{"compound": "wulfenite (MoPbO4)", "system": "(001) slab, slab thickness = 9.2 Å", "method": "r²SCAN+rVV10", "calculated band gap E_g [eV]": 2.74}
{"compound": "GaAl3Te2SeS", "space_group": "P3m1, no. 156", "method": "GW (G0W0 from PBE)", "calculated band gap E_g [eV]": 1.41}
{"compound": "CsI", "space_group": "Fm-3m, no. 225", "system": "(001) slab, slab thickness = 15.3 Å", "method": "PBEsol", "calculated band gap E_g [eV]": 3.93, "expt.": "bulk CsI (Pm-3m): band gap = 6.1 eV (300 K, Tl-activated scintillator)"}
{"compound": "cubic perovskite TiBaO3", "method": "PBEsol+U", "calculated band gap E_g [eV]": 2.01, "expt.": "band gap = 3.41 eV (thermal gap from high-temperature equilibrium conductivity (above 600 C), conductivity minimum vs PO2)"}